DFT results

Calculations on the gas-phase reaction W(CO)5(OH2) → W(CO)5 + H2O with PBE0-D3(BJ) yield a length of the W-O bond to the dissociating ligand before dissociation of 2.340 Å, a total Wiberg-Mayer bond order to the leaving ligand of 0.22, a compliance-based force constant of the bond that breaks of 83 N/m, a q_Bader(leaving ligand) in the reactant of 0.05 e and a vertical bond dissociation energy, electronic energy only of 95 kJ/mol.
With PBE0-D3(BJ), we obtain for the gas-phase reaction WO(OiPr)4 → WO(OiPr)3 + OiPr a length of the W-O bond to the dissociating ligand before dissociation of 1.897 Å, a total Wiberg-Mayer bond order to the leaving ligand of 0.83, a compliance-based force constant of the bond that breaks of 348 N/m, a q_Bader(leaving ligand) in the reactant of -0.55 e and a vertical bond dissociation energy, electronic energy only of 455 kJ/mol.
Calculations on the gas-phase reaction WCl4(OiPr)2 → WCl4(OiPr) + OiPr with PBE0-D3(BJ) yield a length of the W-O bond to the dissociating ligand before dissociation of 1.819 Å, a total Wiberg-Mayer bond order to the leaving ligand of 1.11, a compliance-based force constant of the bond that breaks of 486 N/m, a q_Bader(leaving ligand) in the reactant of -0.37 e and a vertical bond dissociation energy, electronic energy only of 421 kJ/mol.